Simulation summary

GaAs (gallium(III) arsenide) (F-43m, No. 216), ordered alloy with Sb on 1 of 4 As sites, charge-neutral Ga4As3Sb cell with P-43m symmetry, sheared on the (111) plane in the [11-2] direction, remaining stresses relaxed to zero
functional: r2SCAN
length of the most stretched Ga–As bond at 38.5% shear strain: 2.575 Å
length of the most stretched Ga–As bond at 42% shear strain: 2.587 Å